compound & space group & case & theory & remark & Hf 4f core-level binding energy shift from the defect-free crystal [eV] \\
\hline
monoclinic hafnia & P2₁/c & N–F complex (NO–FO), charge 0, on the O site with 3 Hf at 2.04 to 2.14 Å and the O site with 4 Hf at 2.14 to 2.25 Å, atom: Hf with 5 O at 2.05 to 2.23 Å, 1 N at 2.11 Å and 1 F at 2.31 Å, 2.1 Å from the defect & HSE06 ΔSCF on r2SCAN geometries & such values missed their lab check, which had only other elements; the frozen core may make Hf's shifts 10 to 20% too large & -0.22 \\